First-principles data

P-type conduction in RbNdO2 (No. 166) was studied in r2SCAN + spin-orbit coupling, where its S (900 K, doping 1e+18 cm⁻³) equals 921 μV K⁻¹, its S (900 K, doping 1e+19 cm⁻³) equals 723 μV K⁻¹, its S (900 K, doping 1e+20 cm⁻³) equals 524 μV K⁻¹ and its S (900 K, doping 1e+21 cm⁻³) equals 326 μV K⁻¹.
SrGaAlS4 (No. 125) was studied in r2SCAN, where its mean vibrational wavenumber of the Sr sublattice equals 98 cm^-1, its mean vibrational wavenumber of the Ga sublattice equals 181 cm^-1, its mean vibrational wavenumber of the Al sublattice equals 345 cm^-1 and its mean vibrational wavenumber of the S sublattice equals 247 cm^-1.